Simulation summary

PET-OMAD-S (machine-learned potential) predicts that Ca3AgIn2 (P4/mmm) has a VRH shear modulus G of 18.16 GPa, a VRH-averaged elastic modulus E of 46.96 GPa, an elastic constant C11 of 52.23 GPa, an elastic constant C12 of 26.46 GPa, an elastic constant C13 of 34.30 GPa and an elastic constant C33 of 45.03 GPa.
MACE-MPA-0 (machine-learned potential) gives Co2PdNi (P3m1, #156) a VRH shear modulus G of 71.95 GPa, a VRH-averaged elastic modulus E of 191.4 GPa, an elastic constant C11 of 310.4 GPa, an elastic constant C12 of 156.2 GPa, an elastic constant C13 of 111.0 GPa and an elastic constant C33 of 313.1 GPa.
GGA-PBEsol gives ordered Rb0.8K0.2H (R-3m, #166) a VRH shear modulus G of 9.36 GPa, a VRH-averaged elastic modulus E of 22.57 GPa, an elastic constant C11 of 24.54 GPa, an elastic constant C12 of 6.31 GPa and an elastic constant C13 of 7.41 GPa.
SevenNet-0 (machine-learned potential) predicts that Fe5Pt2Pd2Ni (P4mm) has a VRH shear modulus G of 55.41 GPa, a VRH-averaged elastic modulus E of 148.7 GPa, an elastic constant C11 of 239.0 GPa, an elastic constant C12 of 66.05 GPa, an elastic constant C13 of 147.2 GPa and an elastic constant C33 of 252.2 GPa.